We ran r²SCAN on MgMn$_3$As$_2$ (space group P$\bar{4}$m2, No. 115) and found that its density ρ is 5.56 g/cm3, its decomposition energy ΔE$_d$ (compound minus competing phases) is 149 meV per atom, its cohesive energy E$_c$ is 3.17 eV/atom and its total density of states (TDOS) at E$_F$ is 0.41 per eV per atom.
When Mn$_2$MoF$_7$ (space group C2, No. 5) is calculated with r²SCAN, the density ρ is 4.11 g/cm3, the decomposition energy ΔE$_d$ (compound minus competing phases) is 52 meV per atom and the cohesive energy E$_c$ is 4.55 eV/atom.
When Ca(OH)Br (space group P6$_3$mc, No. 186) is calculated with rev-vdW-DF2, the density ρ is 3.31 g/cm3 and the decomposition energy ΔE$_d$ (compound minus competing phases) is -59 meV per atom.
When Lu$_2$HfRe$_5$Al (space group C2/c, No. 15) is calculated with r²SCAN, the volume is 17.6 Å3/atom.
We ran r²SCAN on SrCdSi$_2$O$_6$ (space group C2/c, No. 15) and found that its volume is 12.7 Å3/atom.
We ran GGA-PBE on CuB6S3 (space group R-3) and found that its theoretical band gap is 0.49 eV.
We ran PBE0 on LaLuO$_3$ (space group R3c, No. 161) and found that its net magnetization is 0.00 μB per atom.
When Li$_4$BaCdTe$_4$ (space group I$\bar{4}$m2, No. 119) is calculated with GGA-PBEsol, the net magnetization is 0.00 μB per atom.